compound	functional	mean phonon frequency (Li) [cm-1]	mean phonon frequency (Fe) [cm-1]	mean phonon frequency (P) [cm-1]	mean phonon frequency (O) [cm-1]
rhombohedral lithium iron(III) phosphate	r2SCAN+U	381	250	642	509